Formula & Functional & Remark & Result \\
\hline
P63mc AlN(11-20) on Cmc21 Zn2PN3(100) & r²SCAN+rVV10 & - & work of separation 4.15 J/m²; minimum distance across the interface d$_{min}$ 1.94 angstrom; interface dipole 0.642 eV \\
P2$_1$/c La$_2$SiO$_5$(010)/F$\bar{4}$3m AlAs(110) & r²SCAN+rVV10 & - & work of separation 0.700 J/m²; minimum distance across the interface d$_{min}$ 1.78 angstrom; interface dipole -1.22 eV \\
P4$_2$/mnm GeO$_2$(101)/R$\bar{3}$ MgTiO$_3$(0001) & r²SCAN+rVV10 & - & work of separation 0.877 J/m²; minimum distance across the interface d$_{min}$ 2.05 angstrom; interface dipole -0.163 eV \\
Pnma NdRhO$_3$(100)/Pca2$_1$ ZrO$_2$(100) & r²SCAN+rVV10 & - & work of separation 2.45 J/m²; minimum distance across the interface d$_{min}$ 2.03 angstrom; interface dipole -0.506 eV \\
P6$_3$/mmc Ti(10$\bar{1}$1)/I$\bar{4}$2d MgGeP$_2$(100) & r²SCAN+rVV10 & this method failed a lab check: work of separation & work of separation 3.56 J/m² \\
Fm$\bar{3}$m MgO(100)/I4/mmm Ca$_4$Sb$_2$O(001) & r²SCAN+rVV10 & - & work of separation 0.519 J/m²; minimum distance across the interface d$_{min}$ 2.37 angstrom; interface dipole -0.835 eV \\
Fm$\bar{3}$m Pt(100)/Fm$\bar{3}$m ScSe(100) & r²SCAN+rVV10 & - & work of separation 3.84 J/m²; minimum distance across the interface d$_{min}$ 2.76 angstrom; ΔΦ (Pt relative to ScSe) 2.80 eV \\
Fm-3m Li2O(111) on P21 Te2O5(001) & r²SCAN+rVV10 & - & work of separation 0.380 J/m²; minimum distance across the interface d$_{min}$ 1.99 angstrom; interface dipole -1.36 eV \\